Simulation summary

crystal  system  method  remark  mean Born effective charge of Mg along a [e]  mean Born effective charge of Mg along b [e]  mean Born effective charge of Mg along c [e]  mean Born effective charge of O along a [e]  mean Born effective charge of O along b [e]  mean Born effective charge of O along c [e]
rutile cell of 16 TiO$_{2}$ formula units in which 1 Mg and 2 Sb occupy Ti sites  lowest-energy configuration found, relaxed to zero stress, space group Cm, parent rutile axes with a ≤ b  PBEsol on r²SCAN+rVV10 geometries  not checked against measurements; the rutile cell can't hold a distortion that may lower it; its symmetry isn't settled  2.45  2.45  2.39  -2.83  -2.83  -3.41